Computed values

compound, symmetry, system, method, remark, result
coherently strained Ni on Ir(111), -, overlayer coverage Θ = 1 monolayer, r2SCAN+rVV10, -, "work function 4.68 eV; shortest distance between the first layer and substrate Ir atoms 2.56 angstrom; Bader charge q per atom, first atomic layer 0.12 e; absolute Hirshfeld spin moment per atom of the top layer 0.99 μ_B; surface d-band center vs. E_F, top layer -1.77 eV"
"initially bare Cu(110), after adsorbing 11.2 O per nm²", -, 0.72 nm² cell, r2SCAN+rVV10, "a rebuilt layer, which a real surface needn't reach; r2SCAN+rVV10's magnetism here may be an artefact; this method missed its lab check on level shifts", work function 4.78 eV; work function shift with respect to the unmodified surface 0.24 eV
CHC adlayer on the Si-terminated C49-TiSi2(021) surface (a < c < b), -, cell cross-section 1.36 nm^2, rev-vdW-DF2, the surface itself rearranges, Φ(θ = 8.8 nm⁻²) 3.80 eV; average net Bader charge on each adsorbate at 8.8 nm^-2 -2.23 e; Φ(θ = 11.1 nm⁻²) 3.63 eV; average net Bader charge on each adsorbate at 11.1 nm^-2 -2.00 e; Φ(θ = 14.7 nm⁻²) 3.09 eV; average net Bader charge on each adsorbate at 14.7 nm^-2 -1.61 e
layer of surface-bound SiCl on (021)-oriented ZrSi2 with silicon termination (unit cell with c < a < b), -, cell cross-section 0.92 nm^2, rev-vdW-DF2, -, Φ(θ = 1.1 nm⁻²) 5.09 eV; average net Bader charge on each adsorbate at 1.1 nm^-2 -0.30 e; Φ(θ = 2.2 nm⁻²) 5.20 eV; average net Bader charge on each adsorbate at 2.2 nm^-2 -0.35 e; Φ(θ = 3.3 nm⁻²) 5.18 eV; average net Bader charge on each adsorbate at 3.3 nm^-2 -0.40 e
MoP (molybdenum phosphide), P-6m2, "unsupported (0001) film with a thickness of 1.43 nm, made, 9-atomic-layer slab with two Mo-terminated surfaces", RPBE on rescaled r2SCAN geometries, this method missed its lab check on elements' work functions, work function 3.92 eV
pseudomorphic Co on monolayer h-BN, -, 3-monolayer film, r2SCAN+rVV10, -, "work function 4.95 eV; shortest distance between the first layer and substrate N atoms 2.16 angstrom; Bader charge q per atom, first atomic layer 0.07 e; absolute Hirshfeld spin moment per atom of the top layer 1.81 μ_B; surface d-band center vs. E_F, top layer -1.58 eV"
atomic I adlayer on Si-terminated TaSi2(10-12), -, cell cross-section 1.53 nm^2, rev-vdW-DF2, -, Φ(θ = 5.2 nm⁻²) 4.65 eV; average net Bader charge on each adsorbate at 5.2 nm^-2 -0.39 e; Φ(θ = 6.5 nm⁻²) 4.92 eV; average net Bader charge on each adsorbate at 6.5 nm^-2 -0.38 e
"CHC/RuSi(110), CsCl-type, Ru/Si-terminated surface", -, cell cross-section 0.97 nm^2, rev-vdW-DF2, -, Φ(θ = 1.0 nm⁻²) 4.87 eV; average net Bader charge on each adsorbate at 1.0 nm^-2 -1.14 e; Φ(θ = 2.1 nm⁻²) 4.63 eV; average net Bader charge on each adsorbate at 2.1 nm^-2 -1.12 e; Φ(θ = 4.1 nm⁻²) 4.26 eV; average net Bader charge on each adsorbate at 4.1 nm^-2 -1.15 e
"N adsorbed on clean Mo(110), coverage 4.8 nm⁻²", -, 0.84 nm^2 surface supercell, RPBE//r2SCAN+rVV10, r2SCAN+rVV10 missed its lab check on level shifts, work function 4.66 eV; work function shift with respect to the unmodified surface 0.27 eV
IrAl, Pm-3m, "freestanding 1.56-nm-diameter nanowire oriented along the [111] direction, Al37Ir37 per period, 74 atoms in total", RPBE on rescaled r2SCAN geometries, this method missed its lab check on elements' work functions, work function 4.85 eV
surface-bound OH on the (111) facet of iridium, -, cell cross-section 1.03 nm^2, rev-vdW-DF2, "a forced packing, past saturation", Φ(θ = 16.5 nm⁻²) 5.92 eV; average net Bader charge on each adsorbate at 16.5 nm^-2 -0.34 e
an adlayer of HCOO on Rh(111), -, 1.01 nm² cell, rev-vdW-DF2, -, Φ(θ = 1.0 nm⁻²) 5.14 eV; average net Bader charge on each adsorbate at 1.0 nm^-2 -0.52 e; Φ(θ = 3.0 nm⁻²) 4.69 eV; average net Bader charge on each adsorbate at 3.0 nm^-2 -0.51 e; Φ(θ = 5.0 nm⁻²) 4.35 eV; average net Bader charge on each adsorbate at 5.0 nm^-2 -0.50 e
Ru(10-15) with an adsorbed Me-amd layer, -, "1.35 nm² cell, Me-amd: N,N'-dimethylacetamidinate", rev-vdW-DF2, -, Φ(θ = 0.7 nm⁻²) 4.03 eV; average net Bader charge on each adsorbate at 0.7 nm^-2 -0.33 e; Φ(θ = 1.5 nm⁻²) 3.51 eV; average net Bader charge on each adsorbate at 1.5 nm^-2 -0.37 e; Φ(θ = 2.2 nm⁻²) 2.76 eV; average net Bader charge on each adsorbate at 2.2 nm^-2 -0.45 e
Al3Sc (scandium trialuminide), Pm-3m, "freestanding 0.61-nm-diameter nanowire oriented along the [111] direction, Al9Sc3 per period, 12 atoms in total", DFT (r2SCAN), "this method missed its lab check on elements' work functions; magnetic here, unlike the bulk, perhaps spuriously", work function 3.72 eV
surface-bound NH3 on the (111) facet of platinum, -, cell cross-section 1.29 nm^2, rev-vdW-DF2, -, Φ(θ = 0.8 nm⁻²) 5.05 eV; average net Bader charge on each adsorbate at 0.8 nm^-2 0.27 e; Φ(θ = 3.1 nm⁻²) 3.19 eV; average net Bader charge on each adsorbate at 3.1 nm^-2 0.21 e; Φ(θ = 4.7 nm⁻²) 2.63 eV; average net Bader charge on each adsorbate at 4.7 nm^-2 0.15 e
single scandium adatom on suspended monolayer TaS2 (1H polytype) without defects, -, "as adsorbed, periodic sheet model with 48 atoms", rev-vdW-DF2, -, φ on the metal-atom side 4.94 eV